Simulation summary

Crystal  Space group  Case  Method  Remark  Result
In7As2Sb5  R3m  -  PBE+D3  doubtful: it includes the strain energy of another functional's geometry  formation energy -0.2 eV per atom
ordered AlP0.75As0.25  R3m, rhombohedral  (11-20) facet, 3.9 Å slab  DFT-LDA  doubtful: it includes the strain energy of another functional's geometry  surface energy 0.9 J/m²
Ti2CSn MAX phase  P63/mmc  Nb substituting for Ti, under +1.6% of biaxial strain in the (0001) plane (on the ordered crystal's own axes), 1 in 16  GGA-PBEsol  -  lattice constant a 3.190 Å; lattice constant c 13.54 Å; mean distance from the doped site to its 3 nearest neighbours 2.174 Å; change in volume per atom 0.168 %
InAs (indium monoarsenide)  -  neutral In vacancy defect (v(In)), 32-atom simulation cell  GGA-PBE  doubtful  net spin moment of the cell 0.495 μB; largest spin moment on one atom 0.018 μB